Within DFT (LDA), In at the Cd position (In_Cd) in BaCdAsF (space group P4/nmm) (substituted fraction x = 1/8) is found to have a substitution energy of 0.8 eV. Within HSE06@PBE, a neutral O vacancy (site 4 of 6) in CdZn2O3 (space group P3m1) (36-atom cell) is found to have a calculated largest gap near E_F of 1.234 eV and a calculated electronic gap between occupied and empty levels of 1.234 eV.